DFT results

1. amorphous mixed oxide of indium, gallium and zinc in the atomic proportions 2:1:1, O atom (bonded to 1 In and 2 Ga; to 2 In and 2 Ga without the defect; 2.29 Å from the defect) at interstitial H (charge -1; as a hydroxyl; nearest metals In at 2.4 Å, Ga at 2.5 Å, In at 2.8 Å, In at 2.8 Å and In at 3.2 Å): HSE06 on r2SCAN geometries (remark: such values missed their lab check; a learned potential made the glass; it may ionize in a larger cell; metals trap two of the electrons, and in HSE06 such forms are almost never as stable as charge +1; includes a lasting rearrangement of the glass; the sign means little, as η is near 1) electric quadrupole coupling constant C_Q of the O-17 nucleus -3.65 MHz
2. amorphous mixed oxide of indium, gallium and zinc in the atomic proportions 2:1:3, O atom (bonded to 4 Zn; 3.03 Å from the defect) at interstitial H (charge +1; as a hydroxyl; nearest metals Ga at 2.4 Å, In at 2.5 Å, Zn at 2.6 Å, Zn at 2.7 Å and In at 3.2 Å): LAK on r2SCAN geometries (remark: such values missed their lab check; a learned potential made the glass; includes a lasting rearrangement of the glass) electric quadrupole coupling constant C_Q of the O-17 nucleus 1.66 MHz
3. amorphous indium gallium oxide with an atomic In:Ga ratio of 1:2, O atom (bonded to 1 In and 2 Ga; 3.13 Å from the defect) at interstitial H (charge -1; as a hydroxyl; nearest metals Ga at 2.5 Å, Ga at 2.6 Å, In at 2.6 Å, Ga at 2.8 Å and In at 2.8 Å): LAK on r2SCAN geometries (remark: such values missed their lab check; a learned potential made the glass; metals trap two of the electrons, and in HSE06 such forms are almost never as stable as charge +1; includes a lasting rearrangement of the glass) electric quadrupole coupling constant C_Q of the O-17 nucleus 4.32 MHz
4. amorphous Ga-Zn oxide (Ga:Zn = 5:1), O atom (bonded to 3 Ga; 2.67 Å from the defect) at an O vacancy with one H 2.8 Å away (charge -1; as H on metal; the missing O was bonded to 3 Ga; the metals nearest to the vacant site are Ga at 1.5 Å, Ga at 1.6 Å, Ga at 2.3 Å, Ga at 2.9 Å and Ga at 3.1 Å): r2SCAN (remark: such values missed their lab check; a learned potential made the glass; metals trap two of the electrons) electric quadrupole coupling constant C_Q of the O-17 nucleus 5.95 MHz, quadrupole asymmetry parameter η 0.35
5. amorphous In-Zn oxide (In:Zn = 1:2), O atom (bonded to 3 In and 1 Zn; 3.69 Å from the defect) at interstitial H (charge -1; as a hydroxyl; nearest metals Zn at 2.2 Å, Zn at 2.5 Å, Zn at 2.6 Å, In at 2.8 Å and In at 2.9 Å): HSE06 on r2SCAN geometries (remark: such values missed their lab check; a learned potential made the glass; it may ionize in a larger cell; metals trap two of the electrons, and in HSE06 such forms are almost never as stable as charge +1) electric quadrupole coupling constant C_Q of the O-17 nucleus 3.80 MHz
6. amorphous gallium zinc oxide with an atomic Ga:Zn ratio of 1:2, O atom (bonded to 2 Ga and 1 Zn; 3.29 Å from the defect) at an O vacancy (charge +2; the missing O was bonded to 1 Ga and 2 Zn; nearest metals Zn at 1.8 Å, Ga at 1.9 Å, Zn at 2.2 Å, Ga at 3.1 Å and Zn at 3.4 Å): HSE06 on r2SCAN geometries (remark: such values missed their lab check; a learned potential made the glass; includes a lasting rearrangement of the glass) electric quadrupole coupling constant C_Q of the O-17 nucleus 5.52 MHz
7. amorphous indium gallium oxide with an atomic In:Ga ratio of 1:5, O atom (bonded to 3 Ga; 3.18 Å from the defect) at an O vacancy (charge +2; the missing O was bonded to 3 Ga; nearest metals Ga at 2.1 Å, Ga at 2.4 Å, Ga at 3.0 Å, Ga at 3.1 Å and Ga at 3.6 Å): LAK on r2SCAN geometries (remark: such values missed their lab check; a learned potential made the glass; includes a lasting rearrangement of the glass) electric quadrupole coupling constant C_Q of the O-17 nucleus -3.38 MHz
8. amorphous indium zinc oxide with an atomic In:Zn ratio of 5:1, O atom (bonded to 3 In and 1 Zn at 2.01 to 2.31 Å), defect-free, melt-quenched sample 3: r2SCAN (remark: such values missed their lab check; a learned potential made the glass) electric quadrupole coupling constant C_Q of the O-17 nucleus -1.78 MHz, quadrupole asymmetry parameter η 0.68
9. amorphous Ga-Zn oxide (Ga:Zn = 1:1), O atom (bonded to 2 Ga and 1 Zn; 3.18 Å from the defect) at an O vacancy holding one H (charge -1; as H on metal; the missing O was bonded to 1 Ga and 3 Zn; nearest metals Zn at 1.7 Å, Zn at 1.9 Å, Ga at 2.2 Å, Zn at 2.6 Å and Ga at 3.2 Å): LAK on r2SCAN geometries (remark: such values missed their lab check; a learned potential made the glass; metals trap two of the electrons) electric quadrupole coupling constant C_Q of the O-17 nucleus 4.85 MHz
10. amorphous indium zinc oxide with an atomic In:Zn ratio of 1:1, O atom (bonded to 3 In; 3.02 Å from the defect) at an O vacancy holding one H (charge +1; as H on metal; the missing O was bonded to 1 In and 2 Zn; nearest metals Zn at 1.8 Å, Zn at 1.9 Å, In at 2.4 Å, In at 3.4 Å and Zn at 3.5 Å): r2SCAN (remark: such values missed their lab check; a learned potential made the glass) electric quadrupole coupling constant C_Q of the O-17 nucleus 5.81 MHz, quadrupole asymmetry parameter η 0.35
11. amorphous gallium zinc oxide with an atomic Ga:Zn ratio of 1:5, O atom (bonded to 4 Zn; 3.54 Å from the defect) at interstitial H (charge -1; as a hydroxyl; nearest metals Zn at 2.5 Å, Zn at 2.5 Å, Zn at 2.6 Å, Zn at 2.6 Å and Zn at 2.9 Å): LAK on r2SCAN geometries (remark: such values missed their lab check; a learned potential made the glass; it may ionize in a larger cell; metals trap two of the electrons, and in HSE06 such forms are almost never as stable as charge +1; includes a lasting rearrangement of the glass) electric quadrupole coupling constant C_Q of the O-17 nucleus 2.90 MHz
12. amorphous In-Ga-Zn oxide (In:Ga:Zn = 3:2:1), O atom (bonded to 3 In and 1 Ga; 3.17 Å from the defect) at interstitial H (charge -1; as a hydroxyl; nearest metals In at 2.5 Å, In at 2.6 Å, Ga at 2.6 Å, In at 2.6 Å and In at 2.8 Å): LAK on r2SCAN geometries (remark: such values missed their lab check; a learned potential made the glass; it may ionize in a larger cell; metals trap two of the electrons, and in HSE06 such forms are almost never as stable as charge +1; the sign means little, as η is near 1) electric quadrupole coupling constant C_Q of the O-17 nucleus 1.89 MHz